Computed values

With r2SCAN+rVV10, we obtain for thiophene adsorbed on bare W(110) (coverage 0.88 per nm², intact) (remark: at best metastable, as a reacted form is lower in r2SCAN+rVV10) a shortest bond from adsorbate C to surface W of 2.16 angstrom, a shortest bond from adsorbate S to surface W of 2.47 angstrom, a largest-magnitude change in C-C bond length on adsorption (signed) of 0.111 angstrom and a largest Δd(S-C) on adsorption of 0.100 angstrom.